Task: estimate the ωB97X-D3(BJ) result for the gas-phase ligand-exchange TS for IrF6 + Al(C2H5)3 → Ir(C2H5)F5 + Al(C2H5)2F (quartet path, step 1 of 2).
Answer: magnitude of the imaginary frequency 88 cm-1, F-Al distance (additional bond between the two reactants) 2.54 Å, F-Al Mayer bond order (additional bond between the two reactants) 0.15, total Hirshfeld charge on the first reactant's atoms -0.35 e and net spin population on the first reactant's atoms 2.00

Task: estimate the ωB97M-V//ωB97X-D3(BJ) result for the gas-phase dissociation Ti(NCO)(OMe)3⁻ → Ti(NCO)(OMe)2 + OCH3⁻ (remark: not checked against measurements).
Answer: dissociation energy at 0 K 3.56 eV

Q: What does ωB97M-V without VV10//ωB97X-D3(BJ) give for gaseous Sn(OEt) (name: ethoxotin) (remark: not checked against measurements)?
A: The mean static electronic polarizability is 11.9 Å³.

Task: estimate the optB88-vdW//rev-vdW-DF2 result for the reaction Ru(CH3NC(CH3)NCH2)(Me-amd)(CO)2* → Ru(Me-amd)(CO)2* + CH3NC(CH3)NCH2* on Ru(0001) (Me-amd: N,N'-dimethylacetamidinate) (remark: this method puts whole depositions too far uphill).
Answer: reaction energy (each species adsorbed separately) -0.51 eV

Task: estimate the DD-RSH-CAM result for O_S in 2H-WS2.
Answer: only stable charge 0.00 e

Q: What does RPBE ΔSCF on r²SCAN+rVV10 geometries give for a C atom (bonded to O, and to Ti of the surface) of intact adsorbed CO on pristine TiN(100) (coverage = 0.86/nm2) (remark: not checked against measurements)?
A: The core-level C 1s binding-energy shift (relative to C bonded to O in gaseous CO, after adding the adsorbate-free surface's work function) is -7.98 eV.

Task: estimate the HSE06 (partly with r²SCAN force constants) + T-matrix and Boltzmann transport result for Cd_Zn in wurtzite ZnO (defect charge q = 0, orientation-averaged) (remark: the same calculation in r2SCAN missed its lab check).
Answer: threshold defect concentration (lowering the lattice thermal conductivity at 300 K by 10%) 1.8e+19 cm⁻³ and threshold defect concentration (lowering the lattice thermal conductivity at 300 K by 50%) 4.2e+20 cm⁻³

Task: estimate the ωB97X-D3(BJ) result for gaseous SnMe(OH)3⁻ (doublet, anion of: trihydroxo(methyl)tin).
Answer: zero-point energy 2.013 eV